According to LC-ωPBE, trivalent Si center back-bonded to two Si atoms and one O atom near the Si(001)/SiO2 interface (1.2 Å into the Si from interface 1, total charge 0, reaction: Si• + NH3 → Si-NH2 + H) (remark: one path at one site in one model; the released atom ends up bonded, not free; an end point may not be fully relaxed; more than one step, with one saddle converged; not checked against measurements) has a ΔE‡ (forward) of 0.41 eV.
At the HISS level, a regular Si-O bond near the interface of SiO2 on GaN(1-100) (1.3 Å into the amorphous SiO2 from interface 1, total charge 0, reaction: Si-O + H2 → Si-H + H-O) (remark: one path at one site in one model; not checked against measurements) shows a ΔE‡ (forward) of 3.12 eV, an Ea,rev of 1.55 eV and a reaction energy, ΔE of 1.57 eV.
According to RPBE, a threefold-coordinated Si atom (O_3≡Si•) near the interface of SiO2 on polar 4H-SiC faces (4.6 Å into the amorphous SiO2 from interface 1, the Si face, (0001), of 4H-SiC against SiO2, total charge 0, reaction: Si-H + H′2 → Si-H′ + HH′) (remark: one path at one site in one model; the same calculation in HSE06 missed its lab check) has a ΔE‡ (forward) of 2.81 eV, an Ea,rev of 2.77 eV and a reaction energy, ΔE of 0.04 eV.
At the HISS level, O vacancy near the amorphous HfO2/amorphous InGaZn4O7 interface (0.1 Å into the amorphous InGaZn4O7 from interface 2, total charge +2, reaction: H in the O vacancy + H on a nearby anion → the vacancy + H2) (remark: one path at one site in one model; not checked against measurements) shows a ΔE‡ (forward) of 1.13 eV, an Ea,rev of 0.12 eV and a reaction energy, ΔE of 1.01 eV.
According to r2SCAN, an N vacancy near the interface of Al2SiO5 on GaN(0001) (1.5 Å into the GaN from interface 1, the Ga face, (0001), of GaN against Al2SiO5, total charge +1, reaction: the N vacancy + H2 → 2 H on its cations) (remark: one path at one site in one model; not checked against measurements) has a ΔE‡ (forward) of 0.26 eV, an Ea,rev of 1.60 eV and a reaction energy, ΔE of -1.34 eV.
At the HSE06 level, normal O site near the interface of an amorphous HfO2 film on amorphous InGa3Zn2O8 (1.7 Å into the amorphous InGa3Zn2O8 from interface 2, total charge +1, reaction: O-H → H on another O, sought towards the channel's middle) (remark: one path at one site in one model; not checked against measurements) shows a ΔE‡ (forward) of 0.45 eV, an Ea,rev of 1.09 eV and a reaction energy, ΔE of -0.65 eV.
According to HSE06, a Si dangling bond (backed by two N and one O) near the interface of Si4O5N2 on Si(001) (1.9 Å into the amorphous Si4O5N2 from interface 1, total charge 0, reaction: Si-H + NH3 → Si-NH2 + H2) (remark: one path at one site in one model; a route with other bond changes is lower; an end point may not be fully relaxed; more than one step, with one saddle converged; the path dips below its start; not checked against measurements) has a ΔE‡ (forward) of 2.38 eV.
According to HISS, a regular Al-O bond near the interface of a-Al2O3 deposited on bixbyite In2O3(001) (2.0 Å into the amorphous Al2O3 from interface 2, total charge 0, reaction: Al-O + H2 → Al-H + H-O) (remark: one path at one site in one model; may include a change elsewhere in the stack; not checked against measurements) has a ΔE‡ (forward) of 0.45 eV, an Ea,rev of 0.69 eV and a reaction energy, ΔE of -0.24 eV.
At the r2SCAN level, an O vacancy near the interface of amorphous HfO2 on amorphous In3GaZn2O8 (1.4 Å into the amorphous HfO2 from interface 2, total charge +2, reaction: H in the O vacancy + H on a nearby anion → the vacancy + H2) (remark: one path at one site in one model; the H2 is bound to the site; an end point may not be fully relaxed; may include a change elsewhere in the stack; the path dips below its start; not checked against measurements) shows a ΔE‡ (forward) of 1.25 eV and a reaction energy, ΔE of 0.90 eV.
According to RPBE, a regular Zn-O bond near the interface of amorphous Al2O3 on amorphous InGaZn4O7 (0.2 Å into the amorphous Al2O3 from interface 1, total charge 0, reaction: Zn-O + H2O → Zn-OH + H-O) (remark: one path at one site in one model; not checked against measurements) has a ΔE‡ (forward) of 1.50 eV, an Ea,rev of 1.37 eV and a reaction energy, ΔE of 0.14 eV.
According to r2SCAN, a Si dangling bond (backed by two Si and one Ge) near the interface of HfO2/SiO2 on Si0.75Ge0.25(001) strained to Si (0.4 Å into the Si0.75Ge0.25 from interface 1, the upper (001) face of Si0.75Ge0.25 against SiO2, total charge 0, reaction: among the atoms of Si• + HF, a step that breaks Ge-Si, Hf-F and O-H and forms Si-F and Si-H) (remark: one path at one site in one model; a more direct path may be much lower; not checked against measurements) has a ΔE‡ (forward) of 2.87 eV and an Ea,rev of 2.07 eV.
According to r2SCAN, an O vacancy near the interface of amorphous Al2O3 on amorphous SiO2 (2.1 Å into the amorphous Al2O3 from interface 1, total charge +1, reaction: H in the O vacancy → the vacancy + H on a nearby anion) (remark: one path at one site in one model; not checked against measurements) has a ΔE‡ (forward) of 3.00 eV.
According to HSE06, a Si dangling bond (backed by three N) near the interface of SiO2 on Si3N4 (2.0 Å into the amorphous Si3N4 from interface 1, total charge 0, reaction: Si-H → bare Si + H on a nearby anion) (remark: one path at one site in one model; not checked against measurements) has a ΔE‡ (forward) of 3.36 eV.
At the HSE06 level, an O vacancy near the interface of m-HfO2(001) on a-SiO2 (5.9 Å into the monoclinic HfO2 from interface 1, total charge +2, reaction: H in the O vacancy + H on a nearby anion → the vacancy + H2) (remark: one path at one site in one model; the reactants have a lower arrangement; not checked against measurements) shows a ΔE‡ (forward) of 0.96 eV and a reaction energy, ΔE of 0.87 eV.
According to r2SCAN+rVV10, an N dangling bond (backed by two Si) near the interface of Si2N2O on Si(001) (4.6 Å into the amorphous Si2N2O from interface 1, total charge 0, reaction: N-H + H′2 → N-H′ + HH′) (remark: one path at one site in one model; more than one step, with one saddle converged; not checked against measurements) has a ΔE‡ (forward) of 1.59 eV and an Ea,rev of 1.59 eV.
According to r2SCAN+rVV10, a Si•(Si₂Ge) dangling bond near the SiO2/Si0.5Ge0.5(001) interface with the Si0.5Ge0.5 held to the Si in-plane lattice (0.8 Å into the Si0.5Ge0.5 from interface 2, total charge 0, reaction: Si• + H2O → Si-OH + H) (remark: one path at one site in one model; the released atom ends up bonded, not free; not checked against measurements) has a ΔE‡ (forward) of 1.04 eV, an Ea,rev of 1.63 eV and a reaction energy, ΔE of -0.60 eV.